DFT results

Q: What does r2SCAN meta-GGA give for a Zn atom (bonded to 4 O; 2.39 Å from the defect) at interstitial H (charge +1; as a hydroxyl; nearest metals Zn at 2.4 Å, Ga at 2.5 Å, Zn at 2.6 Å, Zn at 2.8 Å and Zn at 2.9 Å) in amorphous In-Ga-Zn oxide (In:Ga:Zn = 1:3:6) (remark: such values missed their lab check; a learned potential made the glass)?
A: The quadrupole coupling C_Q of ⁶⁷Zn is 30.1 MHz and the field-gradient asymmetry η is 0.32.

Task: estimate the HSE06 on r2SCAN geometries result for a Zn atom (neighbours O at 1.99, 2.08, 2.14 and 2.21 Å; H at 1.72 Å; nearest metal In at 3.05 Å; 1.72 Å from the defect) at an O vacancy holding one H (charge -1; as H on metal; the missing O was bonded to 2 Ga and 1 Zn; nearest metals Ga at 1.9 Å, Zn at 2.1 Å, Ga at 2.7 Å, Ga at 3.1 Å and Zn at 3.4 Å) in a-InGaZnO₄ (remark: such values missed their lab check; a learned potential made the glass; it may ionize in a larger cell; metals trap two of the electrons, and in HSE06 such forms are almost never as stable as charge +1).
Answer: quadrupole coupling C_Q of ⁶⁷Zn -14.3 MHz and field-gradient asymmetry η 0.55

Task: estimate the r2SCAN meta-GGA result for a Zn atom (bonded to 4 O; 3.11 Å from the defect) at interstitial H (charge -1; as a hydroxyl; nearest metals Ga at 2.5 Å, In at 2.7 Å, Ga at 2.8 Å, In at 3.0 Å and Zn at 3.1 Å) in amorphous mixed oxide of indium, gallium and zinc in the atomic proportions 1:1:2 (remark: such values missed their lab check; a learned potential made the glass; the structure isn't a minimum in HSE06; metals trap two of the electrons, and in HSE06 such forms are almost never as stable as charge +1; includes a lasting rearrangement of the glass).
Answer: quadrupole coupling C_Q of ⁶⁷Zn -13.5 MHz and field-gradient asymmetry η 0.88

Task: estimate the LAK on r2SCAN geometries result for a Zn atom (bonded to 5 O; 3.76 Å from the defect) at an O vacancy (charge +2; the missing O was bonded to 2 In and 2 Zn; nearest metals In at 1.6 Å, Zn at 2.8 Å, In at 2.8 Å, Zn at 3.2 Å and Zn at 3.2 Å) in amorphous In-Zn oxide (In:Zn = 1:3) (remark: such values missed their lab check; a learned potential made the glass; includes a lasting rearrangement of the glass).
Answer: quadrupole coupling C_Q of ⁶⁷Zn 17.8 MHz

Q: What does HSE06 on r2SCAN geometries give for a Zn atom (bonded to 4 O; 3.93 Å from the defect) at interstitial H (charge -1; as a hydroxyl; nearest metals Zn at 2.5 Å, Zn at 2.5 Å, Zn at 2.6 Å, Zn at 2.6 Å and Zn at 3.1 Å) in amorphous gallium zinc oxide with an atomic Ga:Zn ratio of 1:5 (remark: such values missed their lab check; a learned potential made the glass; metals trap two of the electrons, and in HSE06 such forms are almost never as stable as charge +1; includes a lasting rearrangement of the glass)?
A: The quadrupole coupling C_Q of ⁶⁷Zn is -18.9 MHz.

Task: estimate the LAK on r2SCAN geometries result for a Zn atom (bonded to 4 O; 3.08 Å from the defect) at an O vacancy (charge +2; the missing O was bonded to 1 In and 2 Ga; nearest metals In at 2.0 Å, Ga at 2.6 Å, Ga at 2.7 Å, Zn at 3.1 Å and Zn at 3.3 Å) in amorphous mixed oxide of indium, gallium and zinc in the atomic proportions 2:1:1 (remark: such values missed their lab check; a learned potential made the glass).
Answer: quadrupole coupling C_Q of ⁶⁷Zn 22.9 MHz

Task: estimate the HSE06 on r2SCAN geometries result for a Zn atom (bonded to 4 O; 3.42 Å from the defect) at an O vacancy (charge 0; the missing O was bonded to 1 Ga and 2 Zn; nearest metals Zn at 1.5 Å, Ga at 1.6 Å, Zn at 1.8 Å, Zn at 3.4 Å and In at 3.6 Å) in amorphous mixed oxide of indium, gallium and zinc in the atomic proportions 1:1:4 (remark: such values missed their lab check; a learned potential made the glass).
Answer: quadrupole coupling C_Q of ⁶⁷Zn -13.8 MHz

Q: What does HSE06 on r2SCAN geometries give for a Zn atom (bonded to 4 O; to 5 O without the defect; 1.90 Å from the defect) at an O vacancy (charge 0; the missing O was bonded to 1 In, 1 Ga and 2 Zn; nearest metals Ga at 1.7 Å, In at 1.8 Å, Zn at 1.9 Å, Zn at 2.8 Å and Zn at 2.9 Å) in amorphous mixed oxide of indium, gallium and zinc in the atomic proportions 5:1:6 (remark: such values missed their lab check; a learned potential made the glass)?
A: The quadrupole coupling C_Q of ⁶⁷Zn is -12.7 MHz.